First-principles data

We ran r²SCAN on the Ga4P3Sb(100) surface [I-42m, tetragonal] (11.2-Å-thick slab) (remark: doubtful: it includes the strain energy of another functional's geometry) and found that its surface energy is 1.33 J/m². When the NbGe2(0001) surface [P6_422, hexagonal] (6.8-Å-thick slab) is calculated with r2SCAN+SOC (remark: doubtful: it includes the strain energy of another functional's geometry), the surface energy is 1.92 J/m². When the Ta4ZnGaC2(11-20) surface [P-6m2, hexagonal] (7.7-Å-thick slab) is calculated with r²SCAN, the surface energy is 2.74 J/m². We ran LDA on the 2H-YCuO2(11-20) surface (7.0-Å-thick slab) (remark: doubtful: it includes the strain energy of another functional's geometry) and found that its surface energy is 1.14 J/m². We ran r²SCAN on the HfGaAl(001) surface [P4/nmm, tetragonal] (20.9-Å-thick slab) and found that its surface energy is 1.65 J/m². When the TiFePt2(100) surface [I4/mmm, tetragonal] (3.8-Å-thick slab) is calculated with PBEsol (remark: doubtful), the surface energy is 2.58 J/m². We ran PBEsol on the CoAu2Zn5(100) surface [I4/mmm, tetragonal] (9.8-Å-thick slab) and found that its surface energy is 1.33 J/m². We ran HSE06 on the IrF4(100) surface [Fdd2, orthorhombic] (11.7-Å-thick slab) (remark: doubtful: it includes the strain energy of another functional's geometry) and found that its surface energy is 0.66 J/m². We ran HSE12s on the Ti3MoRh(001) surface [Cmcm, orthorhombic] (6.6-Å-thick slab) (remark: doubtful: it includes the strain energy of another functional's geometry) and found that its surface energy is 2.40 J/m². We ran MACE-MPA-0+D3(BJ) (machine-learned potential) on the (10-10) surface of MgHfN2 [R-3m] (5.5 Å film) and found that its surface energy is 3.58 J/m². When the (100) surface of CsRbTlSb [Imm2] (9.2 Å film) is calculated with PET-OMat-S (machine-learned potential), the surface energy is 0.14 J/m². When the Hf4AuC2P(11-20) surface [P-6m2, hexagonal] (8.3-Å-thick slab) is calculated with optPBE-vdW (remark: doubtful: it includes the strain energy of another functional's geometry), the surface energy is 2.17 J/m². When the (101) surface of La2NiAl4Ge2 [I4/mmm] (8.3 Å film) is calculated with HSE06 (remark: doubtful: it includes the strain energy of another functional's geometry), the surface energy is 1.17 J/m². We ran PBEsol on the (010) surface of Sc3As2Se [Immm] (10.8 Å film) and found that its surface energy is 0.69 J/m². When the GaAlBAs3(010) surface [Cm, monoclinic] (3.8-Å-thick slab) is calculated with WC (remark: doubtful: it includes the strain energy of another functional's geometry), the surface energy is 0.65 J/m². When the Cd3HgS3Se(010) surface [Cm, monoclinic] (8.4-Å-thick slab) is calculated with r²SCAN, the surface energy is 0.33 J/m².